Crystal & Space group & Case & Theory & Remark & Result \\
\hline
Ru (elemental ruthenium) & P6₃/mmc, No. 194 & Ca at a substitutional site (Ca_{Ru}) & r²SCAN & - & net Bader charge of calcium 1.14 e; Ca magnetic moment 0 μ_B; trace of the relaxation volume tensor 7.9 Å3; shortest calcium-ruthenium distance 2.74 Å \\
non-crystalline In-Zn oxide of metal composition In:Zn = 1:2 & - & Zn atom (bonded to 5 O at 2.01 to 2.22 Å), pristine, quenched model 5 & r2SCAN with semicore states & such values missed their lab check; a learned potential made the glass & ⁶⁷Zn quadrupolar coupling constant C_Q 25.4 MHz \\
oxygen vacancy (V_O) in the vicinity of the SiO₂/Si(110) interface & - & 2.6 Å into the amorphous SiO2 from interface 1, total charge 0, reaction: Si-Si + H2 → Si-H + H-Si & HISS & one path at one site in one model; may include a change elsewhere in the stack; not checked against measurements & forward barrier height 2.29 eV; barrier height for the reverse reaction 3.27 eV; reaction energy ΔE_r (E_FS − E_IS) -0.97 eV \\
ZrAl₃ (zirconium trialuminide) & I4/mmm, No. 139 & D0₂₃ structure, (001)[010] shear, all other stresses relaxed & r²SCAN & - & change in volume when sheared to 21% strain 3.9 %; change in volume when sheared to 23.4% strain 4.7 %; change in volume when sheared to 24.5% strain 5.3 %; change in volume when sheared to 24.9% strain 5.5 % \\